Calculated properties

MS2 predicts that ordered Mg6ZnIn0.5Ga1.5 (#174) (remark: doubtful: it includes the strain energy of another functional's geometry) has an E_f of -0.10 eV atom⁻¹.
vdW-DF2 predicts that the neutral V_Hf defect (site 2 of 2) in Hf3YN4 (#194) (48-site supercell) has a near-Fermi-level density of states (DOS, window half-width ≈ 0.4 eV) of 0.259 states/eV per atom.
PBEsol predicts that the neutral V_Ti defect in Ti3Zr3Ge2P (#189) (27-atom simulation cell, with respect to the elemental phases) has an energy of formation of 3.07 eV.
r2SCAN predicts that CsCl-type AlSc has a computed bandgap energy of 0.00 eV.
r2SCAN+SOC predicts that the Ta_Zr defect in AgAuZrMg (#216) (1/8 substitution) has a near-Fermi-level density of states (DOS, window half-width ≈ 0.4 eV) of 0.424 states/eV per atom.
r2SCAN gives vanadium at the Sc position (next to 4 As and 2 Se) in Sc5As2Se2 (#64) (1/20 substitution) a near-Fermi-level density of states (DOS, window half-width ≈ 0.4 eV) of 0.710 states/eV per atom.
HSE06 gives a two-dimensional crystal of Pd2FeO6 (#162) (2 monolayers) a magnetization M of 0.22 Bohr magnetons per atom.
PET-OMat-S (machine-learned potential) gives MgPb4S2Se3 (R3m) (remark: without LO-TO splitting) a top zone-centre optical mode of 253 1/cm.
r2SCAN+rVV10 gives Na2LiRh3S6 (R-3) a hole effective mass (harmonic mean over directions) of 1.347 m_e.
r2SCAN predicts that Pt substituting for B in AgBC4N4 (P-43m) (1 in 4) has a ⟨d⟩ from the doped site to its 4 NNs of 1.972 angstrom and a relative change in volume per atom of -6.593 %.
r2SCAN predicts that ordered In1.5Ga0.5S2Te (#8) has a cell length a of 13.72 angstrom, a lattice parameter b of 4.024 angstrom and a unit-cell parameter c of 11.91 angstrom.
HSE06 predicts that the (100) surface of TiRuSi (Pnma) (9.0 Å film) (remark: doubtful: it includes the strain energy of another functional's geometry) has a surface formation energy of 2.97 J/m2.